DFT results

r2SCAN meta-GGA predicts that Ta<sub>2</sub>Cr<sub>3</sub>Fe (P6<sub>3</sub>/mmc, no. 194) has an atomic volume of 13.6 Å^3/atom. HSEsol predicts that BaSrAg2P2 (Pmma) has an atomic volume of 24.0 Å^3/atom.